DFT results

| Crystal | Case | Theory | Remark | Result |
|---|---|---|---|---|
| gas-phase reaction AlMe2(tBu) → AlHMe2 + Me2C=CH2 | - | CCSD(T)//PBE0-D3(BJ) | not checked against measurements | molar enthalpy of reaction, Δ_rH_m, at 298 K 84.6 kJ/mol |
| gas-phase reaction SiCl3F → SiCl2F + Cl | - | optB88-vdW//PBE0-D3(BJ) | - | 298 K enthalpy of reaction 442.4 kJ/mol |
| the gas-phase reaction Al(CH3CH(CH2)CH3)2(CH3) → Al(CH3CH(CH2)CH3)(CH3CHCH2)(CH3) + CH3 | - | rev-vdW-DF2//PBE0-D3(BJ) | not checked against measurements | 298 K enthalpy of reaction 299.8 kJ/mol |
| gas-phase reaction Al(OiPr)3 + H2O → Al(OH)(OiPr)2 + iPrOH | - | PBE0-D3(BJ) | not checked against measurements | molar enthalpy of reaction, Δ_rH_m, at 298 K 2.1 kJ/mol; reaction entropy change at 298 K, 1 bar 45 J/(mol K) |
| gas-phase reaction Ga(NMe2)3 → GaH(NMe2)2 + MeN=CH2 | - | PBE0-D3(BJ) | not checked against measurements | molar enthalpy of reaction, Δ_rH_m, at 298 K 119.2 kJ/mol; reaction entropy change at 298 K, 1 bar 179 J/(mol K) |
| gas-phase ligand exchange Cu(iPr-amd) + SiH3N(CH3)2 → Cu(N(CH3)2) + SiH3N(C(CH3)(NCH(CH3)2))(CH(CH3)2) | iPr-amd: N,N'-diisopropylacetamidinate | PBE0-D3(BJ)//ωB97X-D3(BJ) | not checked against measurements | H(products) − H(reactants) at 298 K 78.9 kJ/mol |
| the gas-phase reaction S(OtBu)2 → S(OH)(OtBu) + Me2C=CH2 | - | ωB97M-V//PBE0-D3(BJ) | not checked against measurements | molar enthalpy of reaction, Δ_rH_m, at 298 K 76.8 kJ/mol; reaction Gibbs free energy at 298 K and 1 bar 19 kJ/mol; reaction Gibbs free energy at 500 K and 1 bar -22 kJ/mol; reaction Gibbs free energy at 700 K and 1 bar -63 kJ/mol |
| gas-phase reaction RuO4 + SiH3NHSiH3 → RuO3(N(SiH3)2)(OH) | second reactant: a molecular model of an imide bridge; surface modeled: silicon nitride | PBE0-D3(BJ)//ωB97X-D3(BJ) (ωB97X-V for some structures) | not checked against measurements; a species has a lower, rearranged form | H(products) − H(reactants) at 298 K 100.3 kJ/mol |
| gas-phase reaction Hf(N(CH3)2)3Cp + Si(NH2)4 → Hf(NHSi(NH2)3)(N(CH3)2)2Cp + HN(CH3)2 | second reactant: a molecular model of an amino group; surface modeled: silicon nitride | r2SCAN-D4//ωB97X-D3(BJ) | not checked against measurements; the new group bends back onto the metal, which a surface may not allow | H(products) − H(reactants) at 298 K -17.8 kJ/mol |
| gas-phase addition reaction of RuO4 with H2 giving RuO2(OH)2 | - | PBE0-D3(BJ)//ωB97X-D3(BJ) | not checked against measurements | H(products) − H(reactants) at 298 K -239.4 kJ/mol |
| gas-phase reaction WCp2H2 + HF → WCpH2F + CpH | - | ωB97M(2)//PBE0-D3(BJ) | not checked against measurements | molar enthalpy of reaction, Δ_rH_m, at 298 K 151.7 kJ/mol |
| oxidative addition (OA) of gaseous NH3 to gaseous Rh(acac)(CO) giving gaseous RhH(acac)(NH2)(CO) | acac: acetylacetonate | ωB97M-V//ωB97X-D3(BJ) | this method missed its lab check on transition metals' reaction enthalpies; a species has a lower, rearranged form | H(products) − H(reactants) at 298 K -28.4 kJ/mol; ΔG_rxn (100 °C, 1 bar) 28.0 kJ/mol; ΔG_rxn (200 °C, 1 bar) 43.1 kJ/mol; ΔG_rxn (300 °C, 1 bar) 58.0 kJ/mol; ΔG_rxn (400 °C, 1 bar) 72.7 kJ/mol |
| gas-phase abstraction Cu(acac)2 + H → Cu(CH3C(O)CHC(CH2)O)(acac) + H2 | acac: acetylacetonate | r2SCAN-D4//ωB97X-D3(BJ) | the same calculation in ωB97M-V missed its lab check on transition metals' reaction enthalpies | H(products) − H(reactants) at 298 K -56.4 kJ/mol |
| gas-phase reaction SnH3(hmds) → SnH2 + SiMe3(NHSiMe3) | hmds: bis(trimethylsilyl)amido | PBE0-D3(BJ) | not checked against measurements | molar enthalpy of reaction, Δ_rH_m, at 298 K 84.1 kJ/mol; reaction entropy change at 298 K, 1 bar 170 J/(mol K) |
| gas-phase oxidative addition Ru(cymene) + HI → RuH(cymene)I | cymene: p-cymene | PBE0-D3(BJ)//ωB97X-D3(BJ) (ωB97X-V for some structures) | the same calculation in ωB97M-V missed its lab check on transition metals' reaction enthalpies | H(products) − H(reactants) at 298 K -279.2 kJ/mol |
| the gas-phase reaction GeCl3(OiPr) → GeHCl3 + Me2CO | - | ωB97M-V//PBE0-D3(BJ) | not checked against measurements | molar enthalpy of reaction, Δ_rH_m, at 298 K 85.2 kJ/mol; reaction Gibbs free energy at 298 K and 1 bar 33 kJ/mol; reaction Gibbs free energy at 500 K and 1 bar -4 kJ/mol; reaction Gibbs free energy at 700 K and 1 bar -41 kJ/mol |
| gas-phase reaction SnEt4 + NH3 → SnEt3(NH2) + C2H6 | - | r2SCAN-D4//PBE0-D3(BJ) | not checked against measurements | molar enthalpy of reaction, Δ_rH_m, at 298 K -27.6 kJ/mol |
| gas-phase reaction Rh(CH2CHCHCH2)Cp → Rh(CH2CHCHCH)Cp + H | - | r2SCAN+rVV10//PBE0-D3(BJ) | not checked against measurements | 298 K enthalpy of reaction 393.4 kJ/mol |
| the gas-phase reaction InH2(OMe) → InH3 + HCHO | - | CCSD(T)//PBE0-D3(BJ) | not checked against measurements | molar enthalpy of reaction, Δ_rH_m, at 298 K 120.7 kJ/mol |
| the gas-phase reaction SiH3Cl → SiHCl + H2 | - | PBE0-D3(BJ) | - | molar enthalpy of reaction, Δ_rH_m, at 298 K 206.2 kJ/mol; reaction entropy change at 298 K, 1 bar 131 J/(mol K) |
| gas-phase reaction Rh(acac) + H2 → RhH2(acac) | acac: acetylacetonate | r2SCAN-D4//ωB97X-D3(BJ) | the same calculation in ωB97M-V missed its lab check on transition metals' reaction enthalpies; a ground state's spin is unsure; a species has a lower, rearranged form | H(products) − H(reactants) at 298 K -110.4 kJ/mol |
| gas-phase reaction Al(CH3)Cl2 → AlCl + CH3Cl | - | PBE0-D3(BJ) | not checked against measurements | 298 K enthalpy of reaction 292.6 kJ/mol; ΔS at 298 K and 1 bar 131 J/(mol K) |
| gas-phase reaction SiHCl3 + H2O → SiCl3(OH) + H2 | - | ωB97M(2)//PBE0-D3(BJ) | - | molar enthalpy of reaction, Δ_rH_m, at 298 K -93.9 kJ/mol |
| the gas-phase ligand exchange SiCl4 + BH3 → SiHCl3 + BH2Cl | - | PW6B95-D3(BJ)//ωB97X-D3(BJ) | not checked against measurements | H(products) − H(reactants) at 298 K -15.3 kJ/mol |